With HSE06 on r2SCAN geometries, we obtain for an O atom (neighbours In at 2.10 Å (which has 4 O), In at 2.12 Å (5 O), In at 2.16 Å (5 O); 2.36 Å from the defect) at interstitial H (charge 0; as H on metal; nearest metals In at 2.3 Å, Ga at 3.1 Å, In at 3.1 Å, Zn at 3.2 Å and In at 3.2 Å) in low-density a-InGaZnO₄ (ρ = 5.24 g/cm³) (remark: a learned potential made the glass; this form is never the stable one in HSE06) an isotropic ¹⁷O hyperfine coupling of -23.2 MHz, a principal ¹⁷O hyperfine value (smallest in size) of -13.2 MHz, a principal ¹⁷O hyperfine value (middle in size) of -13.4 MHz and a principal ¹⁷O hyperfine value (largest in size) of -42.9 MHz.